At the HSE06 level, Pd3Se2 (space group #155) (under 7.5 GPa pressure) (remark: without LO-TO splitting) shows a top optical phonon of 247 cm-1. According to PBEsol, WPtCu (space group #129) ((110)-plane biaxial strain: +2%) (remark: without LO-TO splitting) has a top optical phonon of 222 cm-1. According to PET-OMat-S (machine-learned potential), Hg4Mg3Se2Te5 (space group #160) (remark: without LO-TO splitting) has a top optical phonon of 280 cm-1. At the MACE-MPA-0 (machine-learned potential) level, Y2Au2Sn (space group Immm) (remark: without LO-TO splitting) shows a top optical phonon of 149 cm-1.